hybrid DFT (HSE06) run on Al6Sn5 (space group R-3c) finished: volume = 25 Å³/atom
SevenNet-l3i5 (machine-learned potential) run on ScRhSi (space group P-62m) finished: elastic constant C44 = 54.85 GPa, Poisson's ratio (Hill average) = 0.373, longitudinal speed of sound in a polycrystal = 5.882 km/s, transverse speed of sound in a polycrystal = 2.647 km/s, elastic Debye temperature = 353.6 K
hybrid DFT (HSE06) run on Lu4P3Sb (space group Cmmm) finished: formation energy = -1.6 eV/atom
PET-OMAD-S (machine-learned potential) run on Zr4CN3 (space group Pmmm) (remark: without LO-TO splitting) finished: highest zone-center phonon frequency = 585 cm-1